{"compound": "Al₂LuLaO₆", "space_group": "I-42m, #121", "method": "PBE", "bulk modulus [GPa]": 192}
{"compound": "cadmium tin phosphide", "space_group": "R3m, #160", "system": "In_Cd, 1 of 7 replaced", "method": "PBE+D3(BJ)", "remark": "doubtful: the average over energy may be far from the value at the Fermi level itself, and can even change the other way", "density of states within about 0.4 eV of the Fermi energy [states/eV per atom]": 0.155}
{"compound": "Ti₆WTaC₈", "space_group": "P2/m, #10", "method": "PBEsol", "density of states within about 0.4 eV of the Fermi energy [states/eV per atom]": 0.263, "formation energy referenced to the R-3m phases of WTi₃C₄ and TaTi₃C₄ [meV atom⁻¹]": 0.324}
{"compound": "β-lanthanum", "system": "(111) surface, 11.8 Å thin film", "method": "PBEsol", "surface formation energy [J/m2]": 0.82}
{"compound": "B₂NP", "space_group": "R3m, #160", "system": "(11-20) surface, 4.3 Å thin film", "method": "PBEsol", "surface formation energy [J/m2]": 1.11}
{"compound": "CoAl6", "space_group": "Immm", "system": "(001) surface, 9.8 Å film", "method": "LDA", "vacuum work function [eV]": 4.08}
{"compound": "cubic K2SiF6", "space_group": "Fm-3m", "system": "(110) surface, 8.8 Å film", "method": "SevenNet-0 (machine-learned potential)", "surface formation energy [J/m2]": 0.19}
{"compound": "AlGa5As6", "space_group": "Cm", "system": "(010) surface, 18.3 Å film", "method": "LDA", "electron affinity [eV]": 4.36}
{"compound": "TaSe2", "system": "neutral Ta vacancy in a sheet, 36-atom cell, Ta-rich", "method": "PBE", "ΔEf [eV]": 4.42}
{"compound": "MgPbSSe", "space_group": "R3m", "system": "(11-20) surface, 4.0 Å film", "method": "PBE", "electron affinity [eV]": 2.85}
{"compound": "tungsten disilicide", "system": "thin film exposing the (110) face, thickness: approx. 11 Å", "method": "PBE", "vacuum work function [eV]": 4.30}
{"compound": "CaF2-type Ga₂Pt", "system": "Co_Pt, 1 of 8 replaced", "method": "MACE-MPA-0 (machine-learned potential)", "substitutional energy [eV]": 1.39}
{"compound": "β-gallium(III) selenide", "system": "(010) surface, 17.5 Å thin film", "method": "PBE0@PBE", "theoretical band gap [eV]": 2.88, "measured": "bulk Ga2Se3 (β, Cc): band gap 1.98 eV (300 K, indirect, optical absorption)"}
{"compound": "ZrHf₂S₆", "space_group": "P-3m1, #164", "system": "neutral V_Zr, 36-atom simulation cell", "method": "PBE+D3(BJ)", "remark": "doubtful: the moment doesn't fit the electron count, so bands are partly filled on this k-mesh", "theoretical largest Eg near the Fermi energy [eV]": 0.225, "theoretical E_gap (HOMO-LUMO) [eV]": 0.000}
{"compound": "In2AsP", "space_group": "P-4m2", "system": "Sb substituting for As, 1 in 8", "method": "PBE", "substitutional energy [eV]": 0.46}
{"compound": "Al₄CuRu", "space_group": "R-3m, #166", "method": "PET-OMat-S (machine-learned potential)", "bulk modulus [GPa]": 105}
{"compound": "H₂Al₂SO₃", "system": "2D form", "method": "PBE+D3(BJ)", "theoretical largest Eg near the Fermi energy [eV]": 1.576, "theoretical E_gap (HOMO-LUMO) [eV]": 1.576}
{"compound": "AlGaYN₃", "space_group": "Cm, #8", "method": "r²SCAN", "volume [Å3/atom]": 12.8}
{"compound": "ordered Hf₀.₅Zr₀.₅C", "space_group": "R-3m, #166", "system": "neutral Zr_Hf, 28-atom simulation cell", "method": "WC", "density of states within about 0.4 eV of the Fermi energy [states/eV per atom]": 0.155}
{"compound": "PtZrS₂Se₂", "space_group": "Pm, #6", "system": "2D form, 1 ML", "method": "r²SCAN", "remark": "doubtful: it includes the strain energy of another functional's geometry", "formation energy from the elements [eV atom⁻¹]": -0.97}
{"compound": "zirconium nitride", "system": "thin film exposing the (10-10) face, thickness ~8 Å, Ta replacing the outermost Zr atoms", "method": "LDA", "density of states within about 0.2 eV of the Fermi energy [states/eV per atom]": 0.357}
{"compound": "ZrHfGe₂S₂", "space_group": "P4mm, #99", "system": "P_S (next to 4 Hf and 1 Zr), 1 of 8 replaced", "method": "r²SCAN", "density of states within about 0.4 eV of the Fermi energy [states/eV per atom]": 0.146}
{"compound": "3R-MoSe2", "space_group": "R3m", "method": "GFN1-xTB (tight binding)", "remark": "doubtful: it relaxed to a cell whose proportions differ from the given one's by over 8%", "Hill-averaged shear modulus GH [GPa]": 20.18, "polycrystalline Young's modulus (Hill) [GPa]": 52.43, "elastic modulus C11 [GPa]": 127.6, "elastic modulus C12 [GPa]": 31.86, "elastic modulus C13 [GPa]": 9.86, "elastic modulus C33 [GPa]": 63.47}
{"compound": "4H-tin disulfide", "system": "2D form, 4-layer", "method": "HSE06@PBE", "remark": "doubtful", "electron affinity [eV]": 5.13, "measured": "SnS2 (P-3m1): electron affinity 4.24 eV"}